DFT results

When an O atom (neighbours Ga at 1.81 Å (which has 4 O), In at 2.04 Å (4 O), Zn at 2.40 Å (5 O); 3.43 Å from the defect) at an O vacancy (charge 0; the missing O was bonded to 1 In and 2 Zn; nearest metals In at 2.0 Å, Zn at 2.2 Å, Zn at 2.6 Å, Ga at 3.1 Å and Ga at 3.3 Å) in a-InGaZnO$_4$ at a low density of 4.75 g/cm³ is calculated with r2SCAN with half a core hole (remark: such values missed their lab check; a learned potential made the glass; includes a lasting rearrangement of the glass), the shift of the onset of the O K-edge absorption (relative to the same atom without the defect) is -0.68 eV and the shift of the centroid of the O K-edge absorption (relative to the same atom without the defect) is -0.33 eV.